DFT results

| Formula | Space group | System | Method | Result |
|---|---|---|---|---|
| monoclinic CsLiMgO₂ | C2/m | - | HISS | volume per atom 15.1 Å³/atom |
| orthorhombic CuZn₂Ge | Pmm2 | - | r2SCAN+SOC | density of states N(E) averaged over approximately E_F ± 0.2 eV 0.273 states/eV per atom; ⟨v_F⟩ 9.637 10⁵ m/s |
| orthorhombic CaScZn₄ | Pmmm | (001)-plane biaxial strain: -2% | DFT (r2SCAN) | volume per atom 18.3 Å³/atom |
| hexagonal AlPdGa | P6̄m2 | - | PET-OMat-S (machine-learned potential) | volume per atom 15.9 Å³/atom |